First-principles data

Formula & Space group & Case & Theory & Remark & Result \\
\hline
trigonal titanium(IV) sulfide & P$\bar{3}$m1, #164 & 2D slab, 5 monolayers & PBE+D3(BJ) & - & ⟨d$_{NN}$⟩ 2.410 Å; out-of-plane distance between the outermost atoms 25.15 Å; mean spacing of neighbouring layers 5.568 Å \\
Ti3Nb2N5 & Immm & (001) surface, 22.8 Å film & GGA-PBEsol & - & surface energy γ 2.80 J m⁻² \\
hexagonal MoSSe & P$\bar{6}$m2, #187 & neutral Mo-site vacancy (V$_{Mo}$) (next to 6 S), supercell size: 24 atoms & HSEsol & doubtful: the moment doesn't fit the electron count, so bands are partly filled on this k-mesh & computed energy gap between occupied and unoccupied states 0.000 eV; total spin moment per cell 1.5 μB; maximum atom-resolved spin moment 0.181 μB \\
CrMo3C2N2 & P-3m1 & O substituting for N, 1 in 8 & GGA-PBEsol & doubtful & energy of substitution -0.91 eV \\
TaNbS3Se & P3m1 & neutral Nb vacancy, 24-atom cell & DFT-LDA & - & electronic density of states near the Fermi level (within about 0.4 eV) 0.616 states/eV per atom \\
monoclinic NbS$_2$Se$_2$W & Cm, #8 & - & PBE+D3(BJ) & - & calculated density 7.163 g/cm^3; ⟨d$_{NN}$⟩ 2.459 Å; unit-cell parameter a 25.23 Å; length of lattice vector b 3.295 Å; lattice constant c 5.705 Å; lattice parameter β (conventional cell) 102.9 ° \\
hexagonal C$_2$MoTa & P$\bar{6}$m2, #187 & neutral H interstitial (H$_{i}$), supercell size: 36 atoms & r2SCAN meta-GGA & - & electronic density of states near the Fermi level (within about 0.4 eV) 0.459 states/eV per atom \\
monoclinic GeHfSi$_3$Ti(100) & C2, #5 & 8.6 Å thick layer & GGA-PBEsol & - & ⟨d$_{NN}$⟩ 2.550 Å; film thickness measured between the outermost atomic centers 6.508 Å; minimum atomic pair distance r$_{min}$ 2.425 Å \\